According to PBEsol, AlBP<sub>2</sub> in Cm has an average distance from the P site to its first coordination shell of 2.063 Å.

At the PBE level, GaAl2BP4 in Pm shows an average distance from the P site to its first coordination shell of 2.253 Å.

According to PBEsol, Hf5P5O2 in C2/m has an average distance from the P site to its first coordination shell of 2.596 Å.

According to PBE, Ga<sub>2</sub>AlBP<sub>4</sub> in Pm has an average distance from the P site to its first coordination shell of 2.253 Å.

According to PBE+D3(BJ), InVP2Cl2 in Cm, #8 has an average distance from the P site to its first coordination shell of 2.451 Å.

At the rev-vdW-DF2 level, GaAlBP3 in Cm shows an average distance from the P site to its first coordination shell of 2.187 Å.

At the PBE level, B<sub>3</sub>Al<sub>2</sub>P<sub>5</sub> in C2 shows an average distance from the P site to its first coordination shell of 2.019 Å.

According to PBEsol, a sheet of Sc<sub>2</sub>P<sub>2</sub>SeS<sub>3</sub>Te<sub>2</sub> (remark: doubtful: the result may have an error that comes from the set-up or the analysis) has an average distance from the P site to its first coordination shell of 2.656 Å.

At the PBE level, SnGe<sub>3</sub>HfSiP<sub>8</sub> in Pm shows an average distance from the P site to its first coordination shell of 2.412 Å.

At the r²SCAN level, In<sub>2</sub>AlBP<sub>4</sub> in Cm (remark: doubtful: the result may have an error that comes from the set-up or the analysis) shows an average distance from the P site to its first coordination shell of 2.272 Å.